First-principles data

K interstitial in hydrogenated amorphous silicon carbonitride (a-SiCN:H, 39 at.% H), Fermi level at the middle of the band gap; DD-PBE0 on r²SCAN geometries (remark: not checked against measurements; the glass is a bond-switching model); most stable charge state: 1 e
ruthenium interstitial in amorphous HfAl2O5, Fermi level at the middle of the band gap; DD-PBE0 on r²SCAN geometries (remark: not checked against measurements; a learned potential made the glass); most stable charge state: 2 e
magnesium interstitial in amorphous MgSiO3, Fermi level at the middle of the band gap; r²SCAN (remark: not checked against measurements; a learned potential made the glass); most stable charge state: 2 e
lanthanum interstitial in amorphous TiO2, Fermi level at the middle of the band gap; PBEsol on r²SCAN geometries (remark: not checked against measurements; a learned potential made the glass); most stable charge state: 3 e
zinc interstitial in amorphous CaMgSi2O6, Fermi level at the middle of the band gap; r²SCAN (remark: not checked against measurements; a learned potential made the glass); most stable charge state: 2 e
SiC (P6_3mc), Al_Si at a 90° Si-core Shockley partial on the (0001) basal plane, 4H polytype, Burgers vector 1/3⟨1-100⟩, line along ⟨11-20⟩, glide plane (0001), core structure: glide set, with the double-period reconstruction, one defect per 12.3 Å of line; HSE06 on r²SCAN geometries (remark: not checked against measurements); most stable charge state (at the core, Fermi level at mid-gap): -1 e; most stable charge state (in the bulk, Fermi level at mid-gap): -1 e; transition level above the bulk valence band (+1/-1, at the core): 1.20 eV
antimony interstitial in amorphous InGaZnO4, Fermi level at the middle of the band gap; HSE06 on r²SCAN geometries (remark: not checked against measurements; a learned potential made the glass; the cell was lower at charge +3 and +4, which isn't counted); most stable charge state: 5 e
cesium interstitial in amorphous InGaZnO4, Fermi level at the middle of the band gap; DD-PBE0 on r²SCAN geometries (remark: not checked against measurements; a learned potential made the glass); most stable charge state: 1 e
ruthenium interstitial in amorphous InGaZnO4, Fermi level at the middle of the band gap; HSE06 on r²SCAN geometries (remark: not checked against measurements; a learned potential made the glass; the cell was lower at charge +3, which isn't counted); most stable charge state: 4 e
extra Cu atom in organosilicate glass (SiCOH) whose bridges are one-quarter CH2, Fermi level at the middle of the band gap; r²SCAN+rVV10 on r²SCAN geometries (remark: not checked against measurements; the glass is a bond-switching model); most stable charge state: 1 e
interstitial In in a-Si:H with 10 at.% H, Fermi level at the middle of the band gap; PBEsol on r²SCAN geometries (remark: not checked against measurements; a learned potential made the glass; the cell was lower at charge 0, which isn't counted; this method may prefer other sites); most stable charge state: 1 e
sodium interstitial in amorphous La2Si2O7, Fermi level at the middle of the band gap; PBEsol on r²SCAN geometries (remark: not checked against measurements; a learned potential made the glass); most stable charge state: 1 e